Computed values

transition-state theory on optB88-vdW//r2SCAN+rVV10 run on TiN(100) (clean surface), reaction SiH3(NSi2H6) → SiH2(NSi2H6)* + H* at a full inhibitor layer of aniline (bound by aniline → C6H6N* + ½ H2; 4.5 per nm²), 1.78 nm² supercell, gas pressure 10 Pa (remark: not checked against measurements; assumes that the H is carried off; its electronic state is in doubt; with estimated vibrations) finished: log10 of the net rate per site in s⁻¹, ignoring competing reactions (150 °C) = -20.7, log10 of the net rate per site in s⁻¹, ignoring competing reactions (250 °C) = -17.7, log10 of the net rate per site in s⁻¹, ignoring competing reactions (350 °C) = -15.4
transition-state theory on r2SCAN+rVV10 run on bare W(110) surface, reaction SiH(NMe2)3 → SiH(NMe2)2* + NMe2* (SiH(NMe2)3 = tris(dimethylamino)silane) at a full inhibitor layer of butanethiol (bound by BuSH → C4H9S* + ½ H2; 6.1 per nm²), less one molecule per cell,, 1.48 nm² supercell, gas pressure 10 Pa (remark: not checked against measurements; from a constrained structure, not a true saddle; the final products' energy is unknown; the inhibitors move aside, over an unknown barrier; the reference layer relaxed to a lower form; with estimated vibrations) finished: log10 of the net rate per site in s⁻¹, ignoring competing reactions (150 °C) = -52.1, log10 of the net rate per site in s⁻¹, ignoring competing reactions (250 °C) = -42.9, log10 of the net rate per site in s⁻¹, ignoring competing reactions (350 °C) = -36.7
transition-state theory on r2SCAN+rVV10 run on amorphous HfO2 with 6.7 OH/nm², reaction Hf(NMe2)4 → HfC8H24N4(H)* (in which the surface's O-H bond parts, with what it took from the surface in brackets; Hf(NMe2)4 = tetrakis(dimethylamido)hafnium) at a full inhibitor layer of dichlorodimethylsilane (bound by SiMe2Cl2 + H* → SiC2H6Cl* + HCl; 3.3 per nm²), less one molecule per cell,, 1.19 nm² supercell, gas pressure 10 Pa (remark: not checked against measurements; a product has no bond to the surface, and might desorb; one patch of a glass that a learned potential made; the product can fall back, so it assumes a further step that takes 1 s; with estimated vibrations) finished: log10 of the net rate per site in s⁻¹, ignoring competing reactions (150 °C) = -15.9, log10 of the net rate per site in s⁻¹, ignoring competing reactions (250 °C) = -16.8, log10 of the net rate per site in s⁻¹, ignoring competing reactions (350 °C) = -17.5
transition-state theory on rev-vdW-DF2//r2SCAN+rVV10 run on bare Ru(0001), reaction Ru(tmm)(CO)3 → Ru(tmm)(CO)2* + CO* (Ru(tmm)(CO)3 = tricarbonyl(trimethylenemethane)ruthenium) at a full inhibitor layer of benzenethiol (bound by PhSH → C6H5S* + ½ H2; 1.9 per nm²), less one molecule per cell,, 1.57 nm² cell, gas at 10 Pa (remark: not checked against measurements; an unconfirmed saddle; the inhibitors move aside, over an unknown barrier; the product can fall back, so it assumes a further step that takes 1 s; with estimated vibrations) finished: log10 of the net rate per site in s⁻¹, ignoring competing reactions (150 °C) = 2.6, log10 of the net rate per site in s⁻¹, ignoring competing reactions (250 °C) = 2.1, log10 of the net rate per site in s⁻¹, ignoring competing reactions (350 °C) = 1.8
transition-state theory on optB88-vdW//r2SCAN+rVV10 run on methylated a-SiO2 representing SiOCH, with surface densities of 2.8 nm⁻² for Si-CH3 and 1.4 nm⁻² for OH, reaction O-H* + Ru(acac)2(CO)2 → O-Ru(acac)(CO)2* + Hacac (Ru(acac)2(CO)2 = bis(acetylacetonato)dicarbonylruthenium) at a full inhibitor layer of (dimethylamino)trimethylsilane (bound by SiMe3(NMe2) + H* → SiC3H9* + C2H7N; 0.7 per nm²), 1.45 nm² supercell, gas pressure 10 Pa (remark: not checked against measurements; from a constrained structure, not a true saddle; one patch of a glass that a learned potential made; the slab may have a lower form; the top may be a constrained point on the way into the layer; with estimated vibrations) finished: log10 of the net rate per site in s⁻¹, ignoring competing reactions (150 °C) = -14.2, log10 of the net rate per site in s⁻¹, ignoring competing reactions (250 °C) = -10.9, log10 of the net rate per site in s⁻¹, ignoring competing reactions (350 °C) = -8.7